First-principles data

crystal, system, theory, remark, result
"Si(100)-(2×1), with one F on each dimer atom", "etch step (*Si)2(*SiF)SiF → the surface without it + SiF2(g) (SiF2 leaving, with its neighbour's F), 1.18 nm² cell", RPBE//r2SCAN+rVV10, r2SCAN+rVV10 missed its lab check on barriers; for the first to leave a perfect terrace; other bonds change too; the products lie above the transition state; the saddle covers only part of the step, "overall barrier (largest rise from any state to a later one, desorption included) 3.72 eV"
bare (001) surface of monoclinic ZrO2, "etch step *Zr + *OH + HF(g) → *Zr-F + H2O(g) (HF turning OH into H2O; once the site has reacted with 1 HF), simulation cell with a 1.07 nm² cross-section parallel to the surface", ωB97M-V//r2SCAN+rVV10, "not checked against measurements; a barrierless path may exist; a better way to the gas may need less; a lower path may exist; the surface is metastable, as it has a lower form", "overall barrier (largest rise from any state to a later one, desorption included) 1.81 eV"
"hydroxylated monoclinic HfO2(-111), with 2.3 terminal OH, 2.3 bridging OH and 2.3 H2O per nm²", "etch step *Hf + *OH + HF(g) + HF(g) → *Hf-F + HF(g) + H2O(g) (HF turning OH into H2O, with a second HF as the proton's relay), 1.31 nm² cell", r2SCAN+rVV10, not checked against measurements; a barrierless path may exist; a better way to the gas may need less; a higher saddle may lie on the way; a lower path may exist; the saddle covers only a later part of the step, "overall barrier (largest rise from any state to a later one, desorption included) 2.19 eV"
SiO2(101) surface (α-cristobalite) bearing 4.9 OH/nm² as single silanols, "reaction O-H* + NiCp2 → O-Ni(C5H5)* + CpH (first ligand exchange), cell cross-section 1.63 nm² parallel to the surface", rev-vdW-DF2//r2SCAN+rVV10, r2SCAN+rVV10 missed its lab check on barriers, "overall barrier (largest rise from any state to a later one, desorption included) 1.15 eV"
CuCl2(001), "ligand transfer Cl* + H(Me2amd) → Me2amd* + HCl (Me2amd = N,N'-dimethylacetamidinate), which hands Me2amd to a top Cu atom (originally bonded to 4 Cl), simulation cell with a 1.67 nm² cross-section parallel to the surface", RPBE//r2SCAN+rVV10, r2SCAN+rVV10 missed its lab check on barriers; a higher saddle may lie on the way; a lower magnetic state may exist; a lower path may exist; a surface atom is also pulled from its site; its electronic state is in doubt; the product has a lower form; the saddle may be that of another motion, "overall barrier (largest rise from any state to a later one, desorption included) 1.45 eV"
"Ir(111), with a quarter layer of O in fcc hollows (2×2)", "etch step *Ir + *OH + HF(g) → *Ir-F + H2O(g) (HF turning OH into H2O; once the site has reacted with 1 HF), simulation cell with a 1.02 nm² cross-section parallel to the surface", RPBE//r2SCAN+rVV10, not checked against measurements; no saddle was found, "overall barrier (largest rise from any state to a later one, desorption included) 0.64 eV"
F out-diffusion at the Si-terminated C54-TiSi2(111) surface, "axes a < b < c, 1.5 F atoms/nm², from its most stable site up to 2.15 Å deep to that on the surface", rev-vdW-DF2, not checked against measurements; the clean surface is partly reconstructed, overall barrier (without zero-point energy) 0.02 eV; zero-point correction to the barrier -0.01 eV; rate prefactor (300 °C) 5.1e+12 s⁻¹
inward diffusion of N at the Rh(111) surface, "the most weakly bound atom of an adsorbed layer of 5.3 N atoms/nm² (3 per cell), with the others left on the surface, from its most stable site on the surface to that up to 2.15 Å deep", r2SCAN+rVV10 on rescaled rev-vdW-DF2 geometries, not checked against measurements; the slab may have a lower magnetic state, overall barrier (without zero-point energy) 1.99 eV
inward boron diffusion at TaSi2(10-12) (Si-terminated), "θ_B = 1.0 atoms/nm², lowest surface minimum → lowest subsurface minimum ≤ 2.15 Å deep", r2SCAN+rVV10 on rescaled rev-vdW-DF2 geometries, not checked against measurements, overall barrier (without zero-point energy) 1.37 eV
H-terminated InP(001)-(2×2), "reaction H(g) + H* → H2(g) (abstraction by a radical) at a surface P atom, one hydrogen atom per dimer, 1.39 nm² surface cell", rev-vdW-DF2//r2SCAN+rVV10, r2SCAN+rVV10 missed its lab check on barriers; no saddle was found, "overall barrier (largest rise from any state to a later one, desorption included) 0.08 eV"
diffusion of subsurface N toward the W(110) surface, "1.8 N atoms/nm², from the lowest-energy site at a depth of 2.15–4.3 Å to the lowest-energy site within 2.15 Å below the surface", rev-vdW-DF2, -, overall barrier (without zero-point energy) 1.06 eV; zero-point correction to the barrier -0.02 eV; rate prefactor (300 °C) 6.2e+12 s⁻¹
"Si0.5Ge0.5(100)-(2×1), with one Cl on each dimer atom", "etch step (*Si)SiCl3 → *SiCl + SiCl2(g) (SiCl2 leaving; once the site has reacted with 2 Cl2), 1.22 nm² cell", r2SCAN+rVV10, this method missed its lab check on barriers; a better way to the gas may need less; includes the strain of a crowded layer; one random arrangement of the alloy, "overall barrier (largest rise from any state to a later one, desorption included) 0.97 eV"
"β-Si3N4(0001) (NH2: 6.0/nm², NH: 6.0/nm²)", "reaction N-SiH2(NEt2)* + H → N-SiH(NEt2)* + H2 (hydrogen abstraction by a radical; following N-H* + SiH2(NEt2)2 → N-SiH2(NEt2)* + HNEt2; the grafted Si is bonded to one NH of the surface), calculated in a cell of 1.50 square nanometers", HSE06-D3(BJ)//r2SCAN+rVV10 with a CCSD(T) cluster correction, not checked against measurements; no saddle was found, "overall barrier (largest rise from any state to a later one, desorption included) 0.07 eV"
O migration toward the Ni/Si-terminated (111) face of NiSi from just beneath it, "axes b < a < c, the most weakly bound atom of an adsorbed layer of 10.4 O atoms/nm² (8 per cell), with the others left on the surface, from its most stable site up to 2.15 Å deep to that on the surface", r2SCAN+rVV10 on rescaled rev-vdW-DF2 geometries, "not checked against measurements; the layer reconstructs the surface, and other reconstructions may be lower; metastable, as a structure with another adatom moved lies lower; the saddle leads to a state with another adatom moved", overall barrier (without zero-point energy) 0.75 eV
HfF4(100) with one added HfF4 unit, "ligand transfer F* + Hhfac → hfac* + HF, which hands hfac to the added Hf atom (originally bonded to 6 F), simulation cell with a 1.52 nm² cross-section parallel to the surface", ωB97M-V//r2SCAN+rVV10, r2SCAN+rVV10 missed its lab check on barriers; a lower path may exist; the product has a lower form, "overall barrier (largest rise from any state to a later one, desorption included) 0.92 eV"
near-surface diffusion of H deeper into Al/Ir-terminated IrAl(110), "2.0 H/nm², most stable site at depth ≤ 2.15 Å → most stable site at 2.15–4.3 Å depth", BEEF-vdW on rescaled rev-vdW-DF2 geometries, not checked against measurements, overall barrier (without zero-point energy) 0.75 eV
"(10-10) surface of fluorinated wurtzite-type ZnO, 11.9 F atoms/nm²", "ligand transfer F* + GaCl3 → Cl* + GaFCl2, which hands Cl to a top Zn atom (originally bonded to 4 F and 1 O), simulation cell with a 1.34 nm² cross-section parallel to the surface", r2SCAN+rVV10, "this method missed its lab check on barriers; a higher saddle may lie on the way; a lower path may exist; a surface atom is also pulled from its site; other bonds change too; the barrier may be largely the molecule's release from another site; the product has a lower form; the surface is metastable, as it has a lower form", "overall barrier (largest rise from any state to a later one, desorption included) 2.58 eV"
five-coordinate site of ScF3(100), "ligand transfer F* + AlCl(CH3)2 → CH3* + AlFCl(CH3), which hands CH3 to a top Sc atom (originally bonded to 5 F), simulation cell with a 1.62 nm² cross-section parallel to the surface", RPBE//r2SCAN+rVV10, r2SCAN+rVV10 missed its lab check on barriers; a higher saddle may lie on the way; a lower path may exist; the barrier may be largely the molecule's release from another site; the product has a lower form, "overall barrier (largest rise from any state to a later one, desorption included) 2.24 eV"
outward migration of atomic nitrogen at the aluminum-terminated (110) surface of Al3Ta, "1.4 N atoms/nm², from the lowest-energy site at a depth of 2.15–4.3 Å to the lowest-energy site within 2.15 Å below the surface", rev-vdW-DF2, not checked against measurements, overall barrier (without zero-point energy) 1.06 eV; zero-point correction to the barrier -0.01 eV; rate prefactor (300 °C) 7.2e+12 s⁻¹
near-surface diffusion of N deeper into Al/Sc-terminated Al3Sc(111), "θ_N = 1.1 atoms/nm², lowest surface minimum → lowest subsurface minimum ≤ 2.15 Å deep", BEEF-vdW on rescaled rev-vdW-DF2 geometries, not checked against measurements, overall barrier (without zero-point energy) 0.49 eV
inward nitrogen diffusion at RuAl(100) (Al-terminated), "θ_N = 1.4 atoms/nm², lowest surface minimum → lowest subsurface minimum ≤ 2.15 Å deep", RPBE on rescaled rev-vdW-DF2 geometries, not checked against measurements, overall barrier (without zero-point energy) 2.78 eV
B migration toward the Al/Ni-terminated (110) face of NiAl from just beneath it, "1.4 B atoms/nm², from the lowest-energy site at a depth of 2.15–4.3 Å to the lowest-energy site within 2.15 Å below the surface", RPBE on rescaled rev-vdW-DF2 geometries, "not checked against measurements; a whole plane shifted sideways, so it may depend on the slab's size", overall barrier (without zero-point energy) 0.09 eV
"OH-covered bixbyite In2O3(111), bridging OH site density 3.4 per nm²", "reaction O-H* + In(acac)3 → O-In(acac)2* + Hacac (first ligand exchange), cell cross-section 1.78 nm² parallel to the surface", r2SCAN+rVV10, this method missed its lab check on barriers, "overall barrier (largest rise from any state to a later one, desorption included) 1.63 eV"
outward diffusion of C at the Co/Si-terminated CoSi2(110) surface, "1.2 C atoms/nm², from its most stable site 2.15 to 4.3 Å deep to that up to 2.15 Å deep", rev-vdW-DF2, "not checked against measurements; metastable, as a structure with a displaced host atom lies lower; a lower route may have been missed; a lower minimum on the inner side makes the barrier from there higher", overall barrier (without zero-point energy) 0.53 eV; zero-point correction to the barrier -0.05 eV; rate prefactor (300 °C) 8.9e+12 s⁻¹
diffusion of subsurface N toward the Ta(110) surface, "1.6 N atoms/nm², from the lowest-energy site at a depth of 2.15–4.3 Å to the lowest-energy site within 2.15 Å below the surface", RPBE on rescaled rev-vdW-DF2 geometries, -, overall barrier (without zero-point energy) 1.86 eV
H-terminated Si(001)-(2×1) except at the reaction site, "reaction B2H6(g) → BH3* + BH3(g) (dissociative adsorption; one BH3 stays on the Si atom) at the two atoms of one dimer (bare Si and bare As), cell cross-section 2.36 nm² parallel to the surface", RPBE//r2SCAN+rVV10, r2SCAN+rVV10 missed its lab check on barriers; the products lie above the transition state; the saddle may be that of another motion, "overall barrier (largest rise from any state to a later one, desorption included) 1.27 eV"
CuCl(110), "ligand transfer Cl* + Hacac → acac* + HCl, which hands acac to a top Cu atom (originally bonded to 3 Cl), simulation cell with a 1.60 nm² cross-section parallel to the surface", HSE06-D3(BJ)//r2SCAN+rVV10, "r2SCAN+rVV10 missed its lab check on barriers; a lower path may exist; the product has a lower form; the whole slab distorted, so it may not be the real surface", "overall barrier (largest rise from any state to a later one, desorption included) 2.61 eV"
Pt(111) with 0.9 F per nm² on its terrace, "etch step *PtF2 + *F → PtF3(g) (the Pt is an adatom, and takes F from the terrace), 1.07 nm² cell", rev-vdW-DF2//r2SCAN+rVV10, not checked against measurements; its electronic state is in doubt; the open-shell product is less sure, "overall barrier (largest rise from any state to a later one, desorption included) 3.40 eV"
F migration toward the Al/Rh-terminated (110) face of RhAl from just beneath it, "1.3 F atoms/nm², from its most stable site 2.15 to 4.3 Å deep to that on the surface", rev-vdW-DF2, not checked against measurements, overall barrier (without zero-point energy) 0.29 eV; zero-point correction to the barrier -0.01 eV; rate prefactor (300 °C) 4.7e+12 s⁻¹
inward carbon diffusion at IrSi(011) (Si-terminated), "axes b < a < c, 1.3 C atoms/nm², from its most stable site on the surface to that up to 2.15 Å deep", rev-vdW-DF2, not checked against measurements, overall barrier (without zero-point energy) 1.40 eV; zero-point correction to the barrier -0.03 eV; rate prefactor (300 °C) 7.1e+12 s⁻¹
migration of the O atom deeper into Ru at its (0001) surface, "O coverage 5.2 nm⁻² (3 per cell), least strongly bound atom, lowest-energy adsorption site → lowest-energy subsurface site (depth ≤ 2.15 Å), others stay on the surface", BEEF-vdW on rescaled rev-vdW-DF2 geometries, not checked against measurements, overall barrier (without zero-point energy) 3.75 eV
"H-terminated Si(001)-(2×1) with a subsurface C neighbour (one atom, just below the reaction site)", "reaction H(g) + H* → H2(g) (abstraction by a radical) at a surface Si atom, cell cross-section 2.36 nm² parallel to the surface", RPBE//r2SCAN+rVV10, r2SCAN+rVV10 missed its lab check on barriers; no saddle was found, "overall barrier (largest rise from any state to a later one, desorption included) 0.09 eV"